1. B1 NaI: r²SCAN calculated maximum gap around the Fermi energy 4.557 eV, calculated gap between the highest occupied and lowest unoccupied levels 4.557 eV; vs lab value: band gap 5.9 eV